At the rev-vdW-DF2 level, C$_{10}$H$_{8}$Br$_{2}$Cl$_{2}$N$_{2}$Pt (space group P-1) shows a mean electron effective mass of 3.13 electron masses.

At the GGA-PBEsol level, ZnCu$_{2}$GeS$_{4}$ (space group Aem2) shows a mean electron effective mass of 0.12 electron masses.

At the r²SCAN level, Ca2ZnAsSb (space group Cmc21) shows a mean electron effective mass of 0.33 electron masses.

According to r2SCAN+D3(BJ), CH3GeNO (space group Pnma) (at 2 GPa) has a mean electron effective mass of 0.86 electron masses.